{"formula": "monoclinic Bi3SeS3", "sg": "P21/m, No. 11", "case": "Te on the Se site, 1/4 substitution", "xc": "PBEsol", "average DOS within approximately ±0.4 eV of the Fermi level [states/eV per atom]": 0.257}
{"formula": "BaPtZn", "sg": "P63/mmc", "case": "neutral Zn-on-Pt antisite, 36-atom cell", "xc": "PBEsol", "average DOS within approximately ±0.4 eV of the Fermi level [states/eV per atom]": 0.480}
{"formula": "orthorhombic Ag3Pt2Pd3", "sg": "Amm2, No. 38", "xc": "HISS", "average DOS within approximately ±0.4 eV of the Fermi level [states/eV per atom]": 0.452}
{"formula": "Ag3Al5", "sg": "P4mm", "case": "neutral Ag vacancy (site 3 of 3), 32-atom cell", "xc": "r²SCAN", "average DOS within approximately ±0.4 eV of the Fermi level [states/eV per atom]": 0.289}
{"formula": "CaF2-type CoSi2", "xc": "HSE06", "average DOS within approximately ±0.4 eV of the Fermi level [states/eV per atom]": 0.280}
{"formula": "tetragonal AlZnCuPd", "sg": "P4mm, No. 99", "xc": "optB88-vdW", "average DOS within approximately ±0.4 eV of the Fermi level [states/eV per atom]": 0.262}
{"formula": "tetragonal In5PtZr", "sg": "P4/mmm, No. 123", "xc": "SOGGA", "average DOS within approximately ±0.4 eV of the Fermi level [states/eV per atom]": 0.472}
{"formula": "monoclinic AlAg2Pd3", "sg": "C2/m, No. 12", "xc": "r²SCAN+rVV10", "average DOS within approximately ±0.4 eV of the Fermi level [states/eV per atom]": 0.251}
{"formula": "triclinic AlIn5As6", "sg": "P-1, No. 2", "xc": "HSE06", "average DOS within approximately ±0.4 eV of the Fermi level [states/eV per atom]": 0.435}
{"formula": "rhombohedral Cd2AlGa6Pd6", "sg": "R-3, No. 148", "xc": "r²SCAN", "remark": "doubtful", "average DOS within approximately ±0.4 eV of the Fermi level [states/eV per atom]": 0.325}
{"formula": "cubic ordered Hf0.5Zr0.5V2", "sg": "F-43m, No. 216", "case": "W on the Hf site, 1/4 substitution", "xc": "WC", "average DOS within approximately ±0.4 eV of the Fermi level [states/eV per atom]": 1.734}
{"formula": "SnSi7", "sg": "P21/m", "case": "Al substituting for Sn, 25% Al", "xc": "PBEsol", "average DOS within approximately ±0.4 eV of the Fermi level [states/eV per atom]": 0.100}